Task: estimate the r2SCAN + Boltzmann transport with a constant mean free path result for 1T'-TaTe2 [C2/m] (r2SCAN structure, axes b < c < a) (remark: this method missed its lab check; without dispersion, so weakly bound layers or chains may lie too far apart; the bands' parts of the mean Hall coefficient nearly cancel, so unequal scattering could change even its sign; so anisotropic that a polycrystal's value can lie far from the mean).
Answer: Hall carrier concentration nH at 295 K (from the magnitude of the mean RH) 1.23 ×10²² cm⁻³ and Hall mobility per nm of mean free path at 295 K 1.28 cm² V⁻¹ s⁻¹

Q: What does r2SCAN + spin-orbit coupling + Boltzmann transport with a constant mean free path give for Sc5Re2C7 [Cmmm] (r2SCAN structure, axes c < a < b) (remark: the same calculation in r2SCAN missed its lab check; so anisotropic that a polycrystal's value can lie far from the mean)?
A: The Hall carrier concentration nH at 295 K (from the magnitude of the mean RH) is 0.956 ×10²² cm⁻³ and the Hall mobility per nm of mean free path at 295 K is 2.28 cm² V⁻¹ s⁻¹.

Q: What does LAK + Boltzmann transport with a constant mean free path give for BaIrIn4 [Pmma] (relaxed using the r2SCAN functional, b the shortest axis and a the longest) (remark: the same calculation in r2SCAN missed its lab check)?
A: The Hall carrier concentration nH at 295 K (from the magnitude of the mean RH) is 0.587 ×10²² cm⁻³ and the Hall mobility per nm of mean free path at 295 K is 3.76 cm² V⁻¹ s⁻¹.

Q: What does r2SCAN + Boltzmann transport with a constant mean free path give for YIr3B2 [P6/mmm] (r2SCAN-optimized geometry) (remark: this method missed its lab check; the bands' parts of the mean Hall coefficient nearly cancel, so unequal scattering could change even its sign; so anisotropic that a polycrystal's value can lie far from the mean)?
A: The Hall carrier concentration nH at 295 K (from the magnitude of the mean RH) is 14.4 ×10²² cm⁻³ and the Hall mobility per nm of mean free path at 295 K is 0.277 cm² V⁻¹ s⁻¹.

Q: What does r2SCAN + Boltzmann transport with a constant mean free path give for Zr9Ni11 [I4/m] (r2SCAN-optimized geometry) (remark: this method missed its lab check; the bands' parts of the mean Hall coefficient nearly cancel, so unequal scattering could change even its sign)?
A: The Hall carrier concentration nH at 295 K (from the magnitude of the mean RH) is 1.25 ×10²² cm⁻³ and the Hall mobility per nm of mean free path at 295 K is 1.96 cm² V⁻¹ s⁻¹.

Task: estimate the HSE06 + Boltzmann transport with a constant mean free path result for tetragonal Nb5Ge3 (r2SCAN-optimized geometry) (remark: the same calculation in r2SCAN missed its lab check).
Answer: Hall carrier concentration nH at 295 K (from the magnitude of the mean RH) 4.54 ×10²² cm⁻³ and Hall mobility per nm of mean free path at 295 K 0.555 cm² V⁻¹ s⁻¹

Task: estimate the HSE06 + Boltzmann transport with a constant mean free path result for Pt5HgP [P4/mmm] (r2SCAN structure) (remark: the same calculation in r2SCAN missed its lab check).
Answer: Hall carrier concentration nH at 295 K (from the magnitude of the mean RH) 1.99 ×10²² cm⁻³ and Hall mobility per nm of mean free path at 295 K 1.88 cm² V⁻¹ s⁻¹

Task: estimate the LAK + Boltzmann transport with a constant mean free path result for fluorite-type ScH2 [Fm-3m] (r2SCAN structure) (remark: the same calculation in r2SCAN missed its lab check).
Answer: Hall carrier concentration nH at 295 K (from the magnitude of the mean RH) 44.4 ×10²² cm⁻³ and Hall mobility per nm of mean free path at 295 K 0.111 cm² V⁻¹ s⁻¹

Task: estimate the LAK + Boltzmann transport with a constant mean free path result for LiCu2Ge [Fm-3m] (r2SCAN-optimized geometry) (remark: the same calculation in r2SCAN missed its lab check).
Answer: Hall carrier concentration nH at 295 K (from the magnitude of the mean RH) 3.80 ×10²² cm⁻³ and Hall mobility per nm of mean free path at 295 K 1.75 cm² V⁻¹ s⁻¹

Task: estimate the r2SCAN + Boltzmann transport with a constant mean free path result for MgIr3Si7 [R-3c] (r2SCAN structure) (remark: this method missed its lab check).
Answer: Hall carrier concentration nH at 295 K (from the magnitude of the mean RH) 0.837 ×10²² cm⁻³ and Hall mobility per nm of mean free path at 295 K 2.76 cm² V⁻¹ s⁻¹

Q: What does PBEsol + Boltzmann transport with a constant mean free path give for Cu2Al3 [P-3m1] (r2SCAN-optimized geometry) (remark: the same calculation in r2SCAN missed its lab check)?
A: The Hall carrier concentration nH at 295 K (from the magnitude of the mean RH) is 3.36 ×10²² cm⁻³ and the Hall mobility per nm of mean free path at 295 K is 1.41 cm² V⁻¹ s⁻¹.

Task: estimate the r2SCAN + spin-orbit coupling + Boltzmann transport with a constant mean free path result for ordered Mg0.5Cd0.5 [Pmma] (r2SCAN-relaxed structure, b < a < c) (remark: the same calculation in r2SCAN missed its lab check).
Answer: Hall carrier concentration nH at 295 K (from the magnitude of the mean RH) 3.31 ×10²² cm⁻³ and Hall mobility per nm of mean free path at 295 K 1.44 cm² V⁻¹ s⁻¹

Q: What does PBEsol + Boltzmann transport with a constant mean free path give for LaPdHg [P-62m] (r2SCAN-optimized geometry) (remark: the same calculation in r2SCAN missed its lab check)?
A: The Hall carrier concentration nH at 295 K (from the magnitude of the mean RH) is 5.26 ×10²² cm⁻³ and the Hall mobility per nm of mean free path at 295 K is 0.693 cm² V⁻¹ s⁻¹.

Q: What does HSE06 + Boltzmann transport with a constant mean free path give for La2Ir3Ge5 [Ibam] (r2SCAN cell and atomic positions, with b > a > c) (remark: the same calculation in r2SCAN missed its lab check)?
A: The Hall carrier concentration nH at 295 K (from the magnitude of the mean RH) is 3.25 ×10²² cm⁻³ and the Hall mobility per nm of mean free path at 295 K is 0.574 cm² V⁻¹ s⁻¹.

Task: estimate the PBEsol + Boltzmann transport with a constant mean free path result for Sc5Pt9Si7 [P-6] (r2SCAN-optimized geometry) (remark: the same calculation in r2SCAN missed its lab check; so anisotropic that a polycrystal's value can lie far from the mean).
Answer: Hall carrier concentration nH at 295 K (from the magnitude of the mean RH) 0.423 ×10²² cm⁻³ and Hall mobility per nm of mean free path at 295 K 2.07 cm² V⁻¹ s⁻¹

Task: estimate the PBEsol + Boltzmann transport with a constant mean free path result for La4RuCd [F-43m] (r2SCAN structure) (remark: the same calculation in r2SCAN missed its lab check).
Answer: Hall carrier concentration nH at 295 K (from the magnitude of the mean RH) 2.03 ×10²² cm⁻³ and Hall mobility per nm of mean free path at 295 K 0.731 cm² V⁻¹ s⁻¹

Task: estimate the HSE06 + Boltzmann transport with a constant mean free path result for vanadium aluminum carbide MAX phase (r2SCAN-optimized geometry) (remark: the same calculation in r2SCAN missed its lab check; so anisotropic that a polycrystal's value can lie far from the mean).
Answer: Hall carrier concentration nH at 295 K (from the magnitude of the mean RH) 5.12 ×10²² cm⁻³ and Hall mobility per nm of mean free path at 295 K 1.06 cm² V⁻¹ s⁻¹

Task: estimate the PBEsol + Boltzmann transport with a constant mean free path result for Li2BaSi [Pmmn] (r2SCAN structure, axes a < c < b) (remark: the same calculation in r2SCAN missed its lab check; the mean Hall coefficient's sign depends on the scattering that is assumed; so anisotropic that a polycrystal's value can lie far from the mean).
Answer: Hall carrier concentration nH at 295 K (from the magnitude of the mean RH) 0.599 ×10²² cm⁻³ and Hall mobility per nm of mean free path at 295 K 0.881 cm² V⁻¹ s⁻¹

Q: What does LAK + Boltzmann transport with a constant mean free path give for Os2B3 [P6_3/mmc] (r2SCAN-optimized geometry) (remark: the same calculation in r2SCAN missed its lab check)?
A: The Hall carrier concentration nH at 295 K (from the magnitude of the mean RH) is 1.98 ×10²² cm⁻³ and the Hall mobility per nm of mean free path at 295 K is 1.97 cm² V⁻¹ s⁻¹.

Task: estimate the PBEsol + Boltzmann transport with a constant mean free path result for BaPt2Cd4 [P4_2/mnm] (r2SCAN-optimized geometry) (remark: the same calculation in r2SCAN missed its lab check).
Answer: Hall carrier concentration nH at 295 K (from the magnitude of the mean RH) 9.27 ×10²² cm⁻³ and Hall mobility per nm of mean free path at 295 K 0.388 cm² V⁻¹ s⁻¹

Task: estimate the LAK + Boltzmann transport with a constant mean free path result for γ-titanium aluminide [P4/mmm] (r2SCAN-optimized geometry) (remark: the same calculation in r2SCAN missed its lab check).
Answer: Hall carrier concentration nH at 295 K (from the magnitude of the mean RH) 49.8 ×10²² cm⁻³ and Hall mobility per nm of mean free path at 295 K 0.137 cm² V⁻¹ s⁻¹

Q: What does PBEsol + Boltzmann transport with a constant mean free path give for NbAu2 [P6/mmm] (r2SCAN-optimized geometry) (remark: the same calculation in r2SCAN missed its lab check; the lattice has imaginary phonons at 295 K in one or more functionals; so anisotropic that a polycrystal's value can lie far from the mean)?
A: The Hall carrier concentration nH at 295 K (from the magnitude of the mean RH) is 1.78 ×10²² cm⁻³ and the Hall mobility per nm of mean free path at 295 K is 2.07 cm² V⁻¹ s⁻¹.

Task: estimate the r2SCAN + spin-orbit coupling + Boltzmann transport with a constant mean free path result for Ir6Sn5B2 [P-62m] (r2SCAN-optimized geometry) (remark: the same calculation in r2SCAN missed its lab check).
Answer: Hall carrier concentration nH at 295 K (from the magnitude of the mean RH) 3.03 ×10²² cm⁻³ and Hall mobility per nm of mean free path at 295 K 0.649 cm² V⁻¹ s⁻¹

Q: What does r2SCAN + Boltzmann transport with a constant mean free path give for D0a NbNi3 (r2SCAN-relaxed structure, a < c < b) (remark: this method missed its lab check; so anisotropic that a polycrystal's value can lie far from the mean)?
A: The Hall carrier concentration nH at 295 K (from the magnitude of the mean RH) is 3.36 ×10²² cm⁻³ and the Hall mobility per nm of mean free path at 295 K is 1.39 cm² V⁻¹ s⁻¹.